TeSeBr [No. 2]
functional: Boltzmann equation in r2SCAN+rVV10
remark: without scattering by electrons
ratio of maximum to minimum directional lattice thermal conductivity at 300 K from the Boltzmann transport equation with the r2SCAN functional: 6.64
lattice contribution to the thermal conductivity along the least conducting axis at 300 K, calculated by solving the BTE with the r²SCAN functional: 0.34 W m⁻¹ K⁻¹
average κL at 300 K (BTE, r2SCAN): 0.99 W m⁻¹ K⁻¹

Zn3SeS2 [No. 9]
functional: Boltzmann equation in r2SCAN
ratio of maximum to minimum directional lattice thermal conductivity at 300 K from the Boltzmann transport equation with the r2SCAN functional: 1.16
lattice contribution to the thermal conductivity along the least conducting axis at 300 K, calculated by solving the BTE with the r²SCAN functional: 16.58 W m⁻¹ K⁻¹
average phonon linewidth-to-frequency ratio at 300 K from the Boltzmann transport equation with r2SCAN: 1.48 %
orientationally averaged κ_lat at 300 K from r2SCAN: 17.9 W m⁻¹ K⁻¹

SnGdTe [No. 129]
functional: Boltzmann equation in r2SCAN+rVV10
remark: without scattering by electrons or spins; metallic, and in good metals electrons carry most of the heat; the lattice part leaves out scattering by electrons, so may be too high
ratio of maximum to minimum directional lattice thermal conductivity at 300 K from the Boltzmann transport equation with the r2SCAN functional: 2.22
lattice contribution to the thermal conductivity along the least conducting axis at 300 K, calculated by solving the BTE with the r²SCAN functional: 2.77 W m⁻¹ K⁻¹
average κ_lat (r2SCAN+vdW, 300 K): 5.02 W m⁻¹ K⁻¹

Cd4Te3S [Pmm2]
functional: Boltzmann equation in r2SCAN+rVV10
ratio of maximum to minimum directional lattice thermal conductivity at 300 K from the Boltzmann transport equation with the r2SCAN functional: 1.20
lattice contribution to the thermal conductivity along the least conducting axis at 300 K, calculated by solving the BTE with the r²SCAN functional: 3.03 W m⁻¹ K⁻¹
mean relative phonon linewidth at 300 K (dispersion-corrected r2SCAN): 2.6 %
average κL at 300 K (BTE, r2SCAN): 3.24 W m⁻¹ K⁻¹

manganese gallium selenide [No. 82]
functional: Boltzmann equation in r2SCAN
remark: without scattering by spins
ratio of maximum to minimum directional lattice thermal conductivity at 300 K from the Boltzmann transport equation with the r2SCAN functional: 1.42
lattice contribution to the thermal conductivity along the least conducting axis at 300 K, calculated by solving the BTE with the r²SCAN functional: 5.67 W m⁻¹ K⁻¹
orientationally averaged κ_lat at 300 K from r2SCAN: 6.46 W m⁻¹ K⁻¹

InLa2Te [No. 63]
functional: Boltzmann equation in r2SCAN
remark: without scattering by electrons; metallic, and in good metals electrons carry most of the heat; the lattice part leaves out scattering by electrons, so may be too high
ratio of maximum to minimum directional lattice thermal conductivity at 300 K from the Boltzmann transport equation with the r2SCAN functional: 2.93
lowest directional κL at 300 K (r2SCAN): 2.86 W m⁻¹ K⁻¹
average κL at 300 K (BTE, r2SCAN): 6.48 W m⁻¹ K⁻¹

In6Se7 [No. 11]
functional: Boltzmann equation in r2SCAN+rVV10
remark: without scattering by electrons
ratio of maximum to minimum directional lattice thermal conductivity at 300 K from the Boltzmann transport equation with the r2SCAN functional: 2.16
lattice contribution to the thermal conductivity along the least conducting axis at 300 K, calculated by solving the BTE with the r²SCAN functional: 0.39 W m⁻¹ K⁻¹
average κL at 300 K (BTE, r2SCAN): 0.57 W m⁻¹ K⁻¹

CdCu2PbTe3Se [No. 8]
functional: Boltzmann equation in r2SCAN+rVV10
remark: without scattering by electrons; metallic, and in good metals electrons carry most of the heat; the lattice part leaves out scattering by electrons, so may be too high
ratio of maximum to minimum directional lattice thermal conductivity at 300 K from the Boltzmann transport equation with the r2SCAN functional: 1.43
lattice contribution to the thermal conductivity along the least conducting axis at 300 K, calculated by solving the BTE with the r²SCAN functional: 2.69 W m⁻¹ K⁻¹
average κL at 300 K (BTE, r2SCAN): 3.43 W m⁻¹ K⁻¹

Ag3Pd6Te [No. 11]
functional: Boltzmann equation in r2SCAN
remark: without scattering by electrons; metallic, and in good metals electrons carry most of the heat; the lattice part leaves out scattering by electrons, so may be too high
ratio of maximum to minimum directional lattice thermal conductivity at 300 K from the Boltzmann transport equation with the r2SCAN functional: 1.40
lattice contribution to the thermal conductivity along the least conducting axis at 300 K, calculated by solving the BTE with the r²SCAN functional: 1.15 W m⁻¹ K⁻¹
orientationally averaged κ_lat at 300 K from r2SCAN: 1.41 W m⁻¹ K⁻¹

Cu2SiSe3 [No. 9]
functional: Boltzmann equation in r2SCAN+rVV10
ratio of maximum to minimum directional lattice thermal conductivity at 300 K from the Boltzmann transport equation with the r2SCAN functional: 1.09
lattice contribution to the thermal conductivity along the least conducting axis at 300 K, calculated by solving the BTE with the r²SCAN functional: 3.79 W m⁻¹ K⁻¹
average phonon linewidth-to-frequency ratio at 300 K from the Boltzmann transport equation with r2SCAN: 3.30 %
average κL at 300 K (BTE, r2SCAN): 3.94 W m⁻¹ K⁻¹